{"compound": "K2BiTeS", "space_group": "P-1", "method": "r2SCAN+rVV10", "density ρ [g/cm^3]": 4.04, "signed distance to the hull of all other phases (positive above) [meV per atom]": 87, "cohesion energy [eV/atom]": 2.89}
{"compound": "HfNa2Te3", "space_group": "C2/m", "method": "r2SCAN+rVV10", "density ρ [g/cm^3]": 5.76, "signed distance to the hull of all other phases (positive above) [meV per atom]": -50, "cohesion energy [eV/atom]": 3.84}